formula; space group; functional; result
ordered AlSiTe0.5S0.5; P2/m; DFT-LDA; bulk modulus 38 GPa
F8Hg3Sr; Pm-3m; DFT-LDA; volume 13.9 Å³ per atom